First-principles data

Ca-Mg-In compound Ca6Mg2In (P-3m1) | r²SCAN | ⟨V_Bader⟩(Ca) 21.8 Å³ | ⟨V_Bader⟩(Mg) 59.4 Å³ | ⟨V_Bader⟩(In) 56.6 Å³
La-Ag-Al compound La4AgAl3 (P4/mmm) | r²SCAN | ⟨V_Bader⟩(La) 25.4 Å³ | ⟨V_Bader⟩(Ag) 29.7 Å³ | ⟨V_Bader⟩(Al) 29.9 Å³
C4H20B20Te4 (P-1) | r2SCAN+rVV10 | ⟨V_Bader⟩(C) 10.8 Å³ | ⟨V_Bader⟩(H) 10.9 Å³ | ⟨V_Bader⟩(B) 5.9 Å³ | ⟨V_Bader⟩(Te) 38.4 Å³
Ta-Nb-Pt compound TaNb12Pt3 (Pmmm) | r²SCAN | ⟨V_Bader⟩(Ta) 19.9 Å³ | ⟨V_Bader⟩(Nb) 15.8 Å³ | ⟨V_Bader⟩(Pt) 23.7 Å³